MnFe2O4 in Imma was studied in r2SCAN+U, where its K_0 equals 182 GPa. Experiment gives MnFe2O4 (spinel, Fd-3m) a bulk modulus of 185 GPa.
Within DFT (r2SCAN), Ti2SiC in P63/mmc is found to have a K_0 of 175 GPa.
Ag2HgSnSeS3 in Cm was studied in DFT (r2SCAN), where its K_0 equals 53 GPa.
Within DFT (r2SCAN), Sc6Sb5Te in C2/m is found to have a K_0 of 70 GPa.
Within DFT (r2SCAN), rock-salt CsF in Fm-3m (nonmagnetic calculation) is found to have a K_0 of 26 GPa. In experiments on CsF (NaCl structure, Fm-3m), the bulk modulus is 23.5 GPa (298 K, adiabatic).
chalcopyrite CuAlSe2 was studied in r2SCAN+rVV10, where its K_0 equals 75 GPa. Measurements on CuAlSe2 (I-42d) find a bulk modulus of 84 GPa (chalcopyrite).
Within DFT (r2SCAN), NbBO4 in I41/amd is found to have a K_0 of 279 GPa.
YFe2Si2 in I4/mmm was studied in DFT (r2SCAN), where its K_0 equals 129 GPa.